monoclinic CoNiB$_2$ (P2$_1$/m, #11); DFT (PBEsol); mean density of states in a window of roughly ±0.2 eV centred on E$_F$ 0.494 states/eV per atom
monoclinic ScB$_2$N$_3$ (C2/m, #12); rev-vdW-DF2; ρ 3.374 g/cm^3; average nearest-neighbour interatomic distance 1.579 Å; lattice parameter a 12.01 Å; lattice parameter b 2.605 Å; c lattice constant 7.728 Å; angle between the a and c axes of the conventional cell 117.9 deg
orthorhombic ordered W$_{0.75}$Mo$_{0.25}$Se$_2$ (Pmm2, #25); PBE0; theoretical minimum direct band gap 2.237 eV
IrCo3Si4 (R3); DFT (PBEsol); lattice parameter a 6.333 Å; c lattice constant 7.787 Å; ρ 8.864 g/cm^3; average nearest-neighbour interatomic distance 2.324 Å
CuAu-ordered Al$_{0.5}$In$_{0.5}$As, +1.6% uniaxial deformation along [110]; GW (G0W0 from PBE); theoretical band gap 1.12 eV
CsCl-type LaZn (Pm$\bar{3}$m, #221); r2SCAN meta-GGA; K$_0$ 49 GPa
tetragonal SnHfPb$_2$O$_6$ (I4/m, #87), under 8 GPa pressure; DFT (PBEsol); volume per atom 13.0 Å3/atom
SnGe2SiO8 (P-1), +2% biaxial strain in the (001) plane; CHGNet 0.3.0 (machine-learned potential); volume per atom 10.2 Å3/atom